Simulation summary

r2SCAN+rVV10 predicts that the reaction Ru(dmbd)(CO)3 → C9H9O3Ru* + H* (by C-H scission, on the surface's metal atoms; Ru(dmbd)(CO)3 = tricarbonyl(2,3-dimethylbutadiene)ruthenium) on Ru(0001), with a quarter layer of O in hcp hollows (2×2) (1.01 nm² cell) has a Bader charge of the reacting Ru atom at the transition state of 0.08 e, a Bader charge of the reacting C atom at the transition state of -0.15 e and a Bader charge of the reacting H atom at the transition state of -0.04 e.